DFT results

When chromium(III) fluoride (CrF3) (No. 148) is calculated with DFT-r2SCAN, the magnetisation μ0M in r2SCAN is 0.67 T.
When TaCo2RhH (No. 123) is calculated with DFT-r2SCAN, the magnetisation μ0M in r2SCAN is 0.21 T.
When CrWI2Cl4 (P-1) is calculated with DFT-r2SCAN, the magnetisation μ0M in r2SCAN is 0.00 T.
When Rb2CrCl5 (No. 123) is calculated with DFT-r2SCAN, the magnetisation μ0M in r2SCAN is 0.00 T.
We ran DFT-r2SCAN on KMnMoF6 (Pmmm) and found that its magnetisation μ0M in r2SCAN is 0.00 T.
We ran DFT-r2SCAN on Co8H (No. 164) and found that its magnetisation μ0M in r2SCAN is 1.85 T.
We ran DFT-r2SCAN on Pb2MnI6 (R-3m) and found that its magnetisation μ0M in r2SCAN is 0.17 T.
We ran DFT-r2SCAN on α-PbO2-type manganese(II) fluoride and found that its magnetisation μ0M in r2SCAN is 0.00 T.